Simulation summary

Calculations on a neutral Se vacancy (site 3 of 5) in MgZn5SSe5 (Cm) (36-atom cell) with r²SCAN yield a calculated width of the largest electronic gap close to E<sub>F</sub> of 2.195 eV and a calculated highest occupied to lowest unoccupied eigenvalue gap of 2.195 eV.
Calculations on a neutral yttrium-site vacancy (site 1 of 3) in Y<sub>5</sub>ZrSb<sub>6</sub> (C2/m) (36-atom supercell, referenced to the pure elements) with r²SCAN (remark: doubtful) yield an E<sub>form</sub> of 3.88 eV.
With optB86b-vdW, we obtain for kotulskite (PdTe) (P63/mmc) a density of states within about 0.4 eV of the Fermi energy of 0.525 states/eV per atom.
Calculations on MgHfZn<sub>2</sub>(110) surface (Fm-3m) (4.6-Å-thick slab) with r²SCAN yield an avg. NN distance r<sub>NN</sub> of 2.745 Å, a vertical distance between the film's topmost and bottommost nuclei of 3.003 Å and a shortest interatomic contact of 2.632 Å.
With PET-OMAD-S (machine-learned potential), we obtain for arsenic at the selenium position in InSbSe<sub>2</sub> (R-3m) (site fraction 1/14) a substitution energy of 0.38 eV.
With GGA-PBEsol, we obtain for the (11-20) surface of AuCu3Sn2Bi2 (P3m1) (6.4 Å film) a WF of 4.35 eV.
Calculations on the (010) facet of Na2US3 (C2/m) (5.9-Å-thick slab) with GGA-PBEsol yield a surface energy of 1.13 J/m2.
With HSE, we obtain for a (110) surface slab of Ru<sub>3</sub>Ir<sub>2</sub>NiAl<sub>2</sub> (~8 Å thick, indexed on the ordered crystal's axes, outermost Al replaced by Ga) a calculated bandgap of 0.00 eV.
Calculations on ZrPdNiSn(110) surface (F-43m) (9.1-Å-thick slab) with r²SCAN yield a surface energy of 1.42 J/m2.
Calculations on a neutral aluminum-site vacancy in SrAlSi<sub>2</sub> (P-3m1) (32-atom supercell) with r2SCAN+SOC yield a density of states within about 0.4 eV of the Fermi energy of 0.281 states/eV per atom.
Calculations on germanium at the tellurium position (site 1 of 5) in Ga<sub>7</sub>Te<sub>10</sub> (R32) (site fraction 1/20) with DFT-LDA yield a calculated width of the largest electronic gap close to E<sub>F</sub> of 0.536 eV and a calculated highest occupied to lowest unoccupied eigenvalue gap of 0.198 eV.
With PBEsol+U, we obtain for a neutral Ti vacancy in SrCaTi2O6 (I-42m) (40-atom cell) a cell spin magnetic moment of 3.981 μ_B and a largest single-site spin moment (m<sub>max</sub>) of 0.407 μ_B.
With r²SCAN, we obtain for In<sub>5</sub>P<sub>4</sub>Sb (I-4m2) a formation energy from the elements of -0.31 eV/atom.
With HSEsol, we obtain for the (100) surface of BeCd3Te4 (I-42m) (15.7 Å film) an ionization potential (IP) of 5.96 eV.
With PET-MAD-S 1.6 (machine-learned potential), we obtain for antimony at the tin position in SnGe<sub>5</sub>SeTe<sub>5</sub> (P1) (site fraction 1/4) a substitution energy of 0.77 eV.
With r²SCAN, we obtain for a neutral hafnium-on-silicon antisite defect in HfSnSi<sub>2</sub>O<sub>8</sub> (Cmmm) (24-atom supercell, referenced to the pure elements) an E<sub>form</sub> of -2.35 eV.